Computed values

DFT (r2SCAN) gives iridium sesquiselenide (Pbcn) an E_form of -0.3 eV per atom.